DFT results

Formula  Space group  Theory  Bulk modulus B_0 [GPa]
MgPt₂In  #123  r²SCAN  156
BiMg₂FeO₆  #146  r²SCAN+U  160
RbCuSe₄  #19  r²SCAN+rVV10  21
Ba5SnS6  C2/m  r²SCAN+rVV10  48
Rh₂CrSn  #139  r²SCAN  188
Ba₄SnAs₄  #137  r²SCAN+rVV10  40
NbPdGa  #107  r²SCAN  183
YFePd₆  #123  r²SCAN  156
LaScPt₂Ge₂  #164  r²SCAN  122
Pd6ZnIn  P4/mmm  r²SCAN  166
monoclinic silicon arsenide  -  r²SCAN+rVV10  33
HgBeTe2  Pna21  r²SCAN+rVV10  51
KScS₂  #166  r²SCAN  54
V₅Fe₆Ni  #71  r²SCAN  137
In₂SeS  #160  r²SCAN+rVV10  37
Ba₂SrMoO₆  #14  r²SCAN  111